Calculated properties

At the LC-ωPBE-D3(BJ)/SMD//B3LYP-D4 with no outer waters level, the aqueous equilibrium [Ge(OH)5]⁻ + C2H5NO2 ⇌ [Ge(C2H3NO2)(OH)3]⁻ + 2 H2O (ligand, in any protonation state: acetohydroxamate) (remark: not checked against measurements, and ωB97M-V/SMD's mean absolute error on binding constants is 9.3 log units) shows a log Keq at 25 °C of 5.6.

At the r2SCAN-D4/SMD//B3LYP-D4 with no outer waters level, the substitution step from [Sn(H2PO4)(OH)3(H2O)2] + H3PO4 to [Sn(H2PO4)2(OH)2(H2O)2] + H2O in water (ligand, in any protonation state: phosphate) (remark: not checked against measurements, and ωB97M-V/SMD's mean absolute error on binding constants is 9.3 log units) shows a log Keq at 25 °C of 9.1.

At the PBE0-D3(BJ)/SMD//B3LYP-D4 with no outer waters level, [Hf(OH)6]²⁻(aq) + C3H6O3(aq) ⇌ [Hf(C3H4O3)(OH)4]²⁻(aq) + 2 H2O (ligand, in any protonation state: L-lactate) (remark: not checked against measurements, and ωB97M-V/SMD's mean absolute error on binding constants is 9.3 log units) shows a log Keq at 25 °C of 14.9.

According to DLPNO-CCSD(T)/CBS//B3LYP-D4 plus ωB97M-V/SMD solvation with no outer waters, the association of [MoO3(OH)]⁻ with C7H6O3 in aqueous solution, yielding [MoO2(C7H4O3)(OH)(H2O)]⁻ (ligand, in any protonation state: salicylate) (remark: not checked against measurements, and ωB97M-V/SMD's mean absolute error on binding constants is 9.3 log units) has a log Keq at 25 °C of -1.4.

At the ωB97M-V/C-PCM//B3LYP-D4 with no outer waters level, the aqueous equilibrium [TeO(H3SiO4)(OH)4]⁻ + H4SiO4 ⇌ [TeO(H3SiO4)2(OH)3]⁻ + H2O (ligand, in any protonation state: silicate) (remark: not checked against measurements, and ωB97M-V/SMD's mean absolute error on binding constants is 9.3 log units) shows a log Keq at 25 °C of 1.5.

According to ωB97M-V/SMD//B3LYP-D4 with 12 explicit outer waters, the binding of neutral C9H7NO to [TaO(OH)3(H2O)2] in water yielding [Ta(C9H6NO)(OH)4] and 2 H2O (ligand, in any protonation state: 8-hydroxyquinolinate) (remark: not checked against measurements, and ωB97M-V/SMD's mean absolute error on binding constants is 2.5 log units) has a log Keq at 25 °C of 8.6 and a ΔrG⦵(25 °C) of -48.9 kJ/mol.

According to r2SCAN-D4/SMD//B3LYP-D4 with no outer waters, [TiO(C2H3O2)(OH)3(H2O)]²⁻(aq) + C2H4O2(aq) ⇌ [TiO(C2H3O2)2(OH)2]²⁻(aq) + 2 H2O (ligand, in any protonation state: acetate) (remark: not checked against measurements, and ωB97M-V/SMD's mean absolute error on binding constants is 9.3 log units) has a log Keq at 25 °C of 7.8.

At the ωB97M-V/C-PCM//B3LYP-D4 with no outer waters level, [TiO(C6H4O2)(OH)2]²⁻ + C6H6O2 ⇌ [Ti(C6H4O2)2(OH)2]²⁻ + H2O in water (ligand, in any protonation state: catecholate) (remark: not checked against measurements, and ωB97M-V/SMD's mean absolute error on binding constants is 9.3 log units) shows a log Keq at 25 °C of 11.6.

At the PBE0-D3(BJ)/SMD//B3LYP-D4 with no outer waters level, the substitution step from [Hf(OH)4(H2O)2] + C6H5NO2 to [Hf(C6H4NO2)(OH)3(H2O)2] + H2O in water (ligand, in any protonation state: picolinate) (remark: not checked against measurements, and ωB97M-V/SMD's mean absolute error on binding constants is 9.3 log units) shows a log Keq at 25 °C of 5.1.

According to ωB97M-V/SMD//B3LYP-D4 with 12 explicit outer waters, the aqueous complexation of [Ti(C5H7O2)(OH)(H2O)3]²⁺ by C5H8O2 yielding [Ti(C5H7O2)2(H2O)2]²⁺ + 2 H2O (ligand, in any protonation state: acetylacetonate) (remark: not checked against measurements, and ωB97M-V/SMD's mean absolute error on binding constants is 2.5 log units) has a log Keq at 25 °C of -0.6 and a ΔrG⦵(25 °C) of 3.2 kJ/mol.

According to ωB97M-V/SMD//B3LYP-D4 with no outer waters, the substitution step from [Sb(C2H4NO2)(OH)2(H2O)] + C2H5NO2 to [Sb(C2H4NO2)2(OH)(H2O)] + H2O in water (ligand, in any protonation state: glycinate) (remark: not checked against measurements, and ωB97M-V/SMD's mean absolute error on binding constants is 9.3 log units) has a log Keq at 25 °C of -1.1 and a ΔrG⦵(25 °C) of 6.5 kJ/mol.

According to ωB97M-V/SMD//B3LYP-D4 with 12 explicit outer waters, the binding of neutral C6H13NO4 to [Hf(OH)4(H2O)2] in water yielding [Hf(C6H10NO4)(OH)(H2O)2] and 3 H2O (ligand, in any protonation state: bicinate) (remark: not checked against measurements, and ωB97M-V/SMD's mean absolute error on binding constants is 2.5 log units) has a log Keq at 25 °C of 7.9 and a ΔrG⦵(25 °C) of -45.2 kJ/mol.

According to r2SCAN-D4/SMD//B3LYP-D4 with 12 explicit outer waters, the substitution step from [NbO(OH)3(H2O)2] + C2H4O2 to [NbO(C2H3O2)(OH)2(H2O)2] + H2O in water (ligand, in any protonation state: acetate) (remark: not checked against measurements, and ωB97M-V/SMD's mean absolute error on binding constants is 2.5 log units) has a log Keq at 25 °C of 2.5.

At the LC-ωPBE-D3(BJ)/SMD//B3LYP-D4 with no outer waters level, the aqueous ligand-exchange step [TaO(OH)4(H2O)]⁻ + C9H7NO = [TaO(C9H6NO)(OH)3]⁻ + 2 H2O (ligand, in any protonation state: 8-hydroxyquinolinate) (remark: not checked against measurements, and ωB97M-V/SMD's mean absolute error on binding constants is 9.3 log units) shows a log Keq at 25 °C of 8.2.

At the PBE0-D3(BJ)/SMD//B3LYP-D4 with no outer waters and a literature proton hydration energy level, the aqueous ligand substitution [NbO(OH)3(H2O)2] + H⁺ + Br⁻ → [NbOBr(OH)2(H2O)2] + H2O (remark: not checked against measurements, and ωB97M-V/SMD's mean absolute error on binding constants is 9.3 log units) shows a log Keq at 25 °C of 6.2.

According to DLPNO-CCSD(T)/CBS//B3LYP-D4 plus ωB97M-V/SMD solvation with no outer waters, the binding of neutral C4H6O6 to [TeO(OH)2(H2O)] in water yielding [Te(C4H4O6)(OH)2] and 2 H2O (ligand, in any protonation state: L-tartrate) (remark: not checked against measurements, and ωB97M-V/SMD's mean absolute error on binding constants is 9.3 log units) has a log Keq at 25 °C of 6.1.